Simulation summary

formula; system; functional; remark; result
reaction Ir(MeCp)(cod)* → Ir(MeCp)* + cod* on Ir(111) precovered with 3.7 NH per nm²; 1.61 nm² cell, cod: 1,5-cyclooctadiene; harmonic transition-state theory on RPBE//rev-vdW-DF2; "the layer has a lower arrangement that the search missed; the layer rearranges into a higher form than its reference, and a lower one may exist; the search may have missed a lower arrangement of the layer; the path may rise further; only an estimate, as no saddle converged; may be too fast, as any rise to the separated fragments isn't counted; the reactant is unbound in this method, so this means little"; "decadic logarithm of the forward rate coefficient in s⁻¹ at 200 °C -12.5; decadic logarithm of the forward rate coefficient in s⁻¹ at 300 °C -7.8; decadic logarithm of the forward rate coefficient in s⁻¹ at 400 °C -4.6"
the reaction Ru(Me-amd)2(CO)2* → Ru(Me-amd)(CO)2* + Me-amd* on Ru(10-15) precovered with 1.8 Me-amd per nm²; 1.69 nm² cell, Me-amd: N,N'-dimethylacetamidinate; harmonic transition-state theory on RPBE//rev-vdW-DF2; "the barrier may be far too high, as the path may not begin at the reactant's lowest pose; may be too fast, as any rise to the separated fragments isn't counted; the reactant is unbound in this method, so this means little"; "decadic logarithm of the forward rate coefficient in s⁻¹ at 200 °C 13.0; decadic logarithm of the forward rate coefficient in s⁻¹ at 300 °C 13.1; decadic logarithm of the forward rate coefficient in s⁻¹ at 400 °C 13.1"
bond cleavage in HCOOH* to yield COOH* and H* on Rh(111) with an acetylacetonate adlayer of 1.3 ligands nm⁻²; 1.57 nm² cell, acac: acetylacetonate; harmonic transition-state theory on rev-vdW-DF2; this method missed its lab check on clean surfaces' barriers; "decadic logarithm of the forward rate coefficient in s⁻¹ at 200 °C 8.3; decadic logarithm of the forward rate coefficient in s⁻¹ at 300 °C 9.0; decadic logarithm of the forward rate coefficient in s⁻¹ at 400 °C 9.6; log10 of the reverse rate constant in s⁻¹ at 300 °C, per site at unit coverages 2.7"